Computed values

- tetragonal Al2CoTa (space group P4/mmm), (110) slab, 8.0 Å slab: PBEsol+DMFT largest local d moment surviving at long times in the paramagnet 0.521 μB, maximum instantaneous local moment of a d shell 1.423 μB, quasiparticle mass enhancement 1.521
- TiNb2Ge2 (space group P4/mbm), (100) surface, 6.7 Å film: PBEsol+DMFT largest local d moment surviving at long times in the paramagnet 0.281 μB, maximum instantaneous local moment of a d shell 1.815 μB, quasiparticle mass enhancement 1.177
- orthorhombic Al2CuAgTi2 (space group Amm2): PBEsol+DMFT largest local d moment surviving at long times in the paramagnet 0.726 μB, maximum instantaneous local moment of a d shell 1.780 μB
- tetragonal NiMn2Cr (space group P4/mmm), (110) slab, 8.2 Å slab: PBEsol+DMFT largest local d moment surviving at long times in the paramagnet 3.314 μB, maximum instantaneous local moment of a d shell 3.531 μB